Computed values

Formula, Symmetry, Case, Theory, Remark, Result
Ti₂WPt₃ intermetallic, "P3m1, No. 156", external pressure of 6 GPa, r2SCAN-L, -, net magnetization 0.19 μB/atom
IrSF, P3m1, -, rev-vdW-DF2, -, hole eff. mass (directional harmonic avg.) 0.951 mₑ; Hill shear modulus 34.75 GPa; VRH-averaged elastic modulus E 87.11 GPa; elastic constant C11 197.3 GPa; elastic constant C12 60.57 GPa
Ti₄Ru₃Cu intermetallic, "C2/m, No. 12", -, PET-OMAD-S (machine-learned potential), -, Hill shear modulus 75.27 GPa; VRH-averaged elastic modulus E 198.7 GPa; Γ-point frequency of the computational cell's topmost phonon branch 291.4 cm⁻¹; energy relative to the Pmmm ordering -0.354 meV atom⁻¹; VRH Poisson's ratio 0.320; polycrystalline longitudinal elastic wave velocity vl 5.881 km s⁻¹
Ca₄H₆BrCl, "C2/m, No. 12", -, DFT (r2SCAN), -, theoretical energy gap 2.14 eV
NiAuSn₈ intermetallic, "C222, No. 21", "(001)-plane biaxial strain: -3%, cell clamped out of plane", LAK, -, mean density of states in a window of roughly ±0.2 eV centred on EF 0.326 states/eV per atom
NaGaS2, I-42d, -, hybrid DFT (HSE06), -, electron effective mass 0.29 mₑ
PbBPO5, P3221, -, MACE-MPA-0 (machine-learned potential), -, heat of formation -2.28 eV/atom
BaLaNiSbO₆, "Cm, No. 8", external pressure of 8 GPa, DFT (PBEsol), doubtful, electron effective mass 1.57 mₑ